| Compound | Case | Functional | Additional inter-reactant W–B bond distance [Å] | Order of the additional tungsten-boron bond between the two reacting species from Mayer analysis | Additional inter-reactant F–B bond distance [Å] | Order of the additional fluorine-boron bond between the two reacting species from Mayer analysis | Total Hirshfeld charge of the reactant 1 fragment [e] |
|---|---|---|---|---|---|---|---|
| reactant-complex minimum on the gas-phase potential energy surface for the addition WOF4 + BH3 → WH(BH2O)F4 | multiplicity = 1 | ωB97X-V | 2.62 | 0.23 | 1.47 | 0.73 | 0.08 |